Mg₃GeO₄ (Cm); HSE06@PBE; theoretical E_g 2.99 eV
cubic SrTiO3 (Pm-3m); DFT-PBEsol; theoretical E_g 1.79 eV; vs measured: band gap 3.2 eV (bulk)